Calculated properties

1. In3Zn3Pt2PdZr3 in Imm2: r²SCAN DOS within ~0.4 eV of EF 0.351 states/eV per atom
2. La6AsP3Se2 in C2, +2.4% biaxial strain in the (100) plane, other dimensions held: GGA-PBEsol DOS within ~0.4 eV of EF 0.360 states/eV per atom, elastic strain energy 16.23 meV/atom, average in-plane stress (σxx + σyy)/2 (tensile > 0) 3.790 GPa
3. MoW5Co2 intermetallic in P-4m2: r²SCAN DOS within ~0.4 eV of EF 0.763 states/eV per atom, spin polarization near the Fermi level -20.60 %, highest Γ-point phonon frequency of the simulation cell 286.3 1/cm, largest single-site spin moment (m_max) 1.681 μB, mixing enthalpy with respect to Pm-3n Mo3Co and Pm-3n W3Co -1.637 meV/atom
4. La5ScRh2Zn4 intermetallic in I4mm: WC DOS within ~0.4 eV of EF 0.905 states/eV per atom